[HSE06] orthorhombic CdCuCsS2 (Cmme, orthorhombic): formation energy from the elements = -0.86 eV atom⁻¹
[rev-vdW-DF2] monoclinic SnVS2Se2 (Pm, monoclinic): formation energy from the elements = -0.57 eV atom⁻¹
[optPBE-vdW] Zr3Te2Se (R32): formation energy from the elements = -1.00 eV atom⁻¹
[SG4] monoclinic Cd3Mg3SeSTe4 (Cm, monoclinic) (remark: doubtful: it includes the strain energy of another functional's geometry): formation energy from the elements = -0.65 eV atom⁻¹
[r2SCAN+D3(BJ)] monoclinic K2CN2 (C2/m, monoclinic): formation energy from the elements = -0.66 eV atom⁻¹
[PBEsol] orthorhombic Cd2Zn2Pd4Pt3NiSc4 (Fmm2, orthorhombic): formation energy from the elements = -0.77 eV atom⁻¹
[TM] tetragonal Ga4InAu3Ca2 (P-4m2, tetragonal) (remark: doubtful: it includes the strain energy of another functional's geometry): formation energy from the elements = -0.47 eV atom⁻¹
[PET-OMAD-S+D3(BJ) (machine-learned potential)] monoclinic Ga4In2Te5Se (Cm, monoclinic): formation energy from the elements = -0.28 eV atom⁻¹